HSE06 run on NiAs-type CuSn finished: density of states within about 0.2 eV of the Fermi level = 0.256 states/eV per atom, mean Fermi velocity = 14.35 10⁵ m/s
r2SCAN run on Sc₅SbP₄ (space group Immm) finished: density of states within about 0.2 eV of the Fermi level = 0.134 states/eV per atom
N12 run on Mo₃WNb₄ (space group P4/mmm) finished: density of states within about 0.2 eV of the Fermi level = 0.650 states/eV per atom
HSE06+D3(BJ) run on SnReS3Se (space group P3m1) finished: density of states within about 0.2 eV of the Fermi level = 0.287 states/eV per atom
r2SCAN+SOC run on NiAs-type SnIr (space group P6₃/mmc) finished: density of states within about 0.2 eV of the Fermi level = 0.438 states/eV per atom, mean Fermi velocity = 6.816 10⁵ m/s
r2SCAN run on Ga₂ZnRu₃ (space group P4/mmm) finished: density of states within about 0.2 eV of the Fermi level = 1.040 states/eV per atom
HSE06+D3(BJ) run on 1T-niobium diselenide (space group P3̄m1), external pressure of 4 GPa finished: density of states within about 0.2 eV of the Fermi level = 0.395 states/eV per atom, mean Fermi velocity = 6.867 10⁵ m/s
HSE06 run on ScSbSe (space group I4/mmm) (remark: doubtful: the k-mesh, or the interpolation on it, may be too coarse) finished: density of states within about 0.2 eV of the Fermi level = 0.043 states/eV per atom